compound & space group & case & method & result & experimental value \\
\hline
SnPbS₂ & P4/mmm, No. 123 & (110) face, thickness t = 11.8 Å & HSE06 & calculated band gap 1.5 eV & bulk SnPbS2 (Pnma): optical gap 1.05 eV \\
rhombohedral Cr₂Se₃ & - & Seᵢ× center, 30-atom supercell & HSE06 & net spin magnetisation per cell 36 μ_B; max. atomic spin moment m_s 3.347 μ_B & - \\
CuPt-ordered Ga₂PAs & R3m, No. 160 & (112̄0) face, thickness t = 4.0 Å & PET-OMAD-S (machine-learned potential) & surface energy γ 0.7 J/m² & - \\
MoN & P6₃/mmc, No. 194 & (101̄0) face, thickness t = 9.9 Å & PBE & work function φ 4.8 eV & MoN (phase not stated): work function 5.33 eV (capacitor top electrode material) \\